DFT results

PBEsol predicts that Mg2Cu3P [P63/mmc, no. 194] has a compression modulus of 107 GPa.

PBEsol gives Ti4Mo [P21/m, no. 11] a compression modulus of 136 GPa.

PBEsol predicts that Ag2Cu3 [P4/mmm, no. 123] has a compression modulus of 142 GPa.

r2SCAN gives Na2MgZrSe4 [P2/m, no. 10] a compression modulus of 46 GPa.